{"formula": "rhombohedral ordered InTe₀.₅Se₀.₅", "sg": "R3m", "xc": "PBE+D3(BJ)", "atomic volume [Å³/atom]": 32.1}
{"formula": "monoclinic In₂Ga₃AlSb₆", "sg": "Cm", "xc": "PET-OMat-S (machine-learned potential)", "atomic volume [Å³/atom]": 32.2}